Calculated properties

HSE06 on r2SCAN geometries run on amorphous InGaZnO4 of low density (4.75 g/cm³), Zn atom (bonded to 3 O at 1.83 to 2.06 Å), defect-free, quenched sample 6 (remark: such values missed their lab check; a learned potential made the glass; the sign means little, as η is near 1) finished: zinc-67 quadrupolar coupling C_Q = -45.7 MHz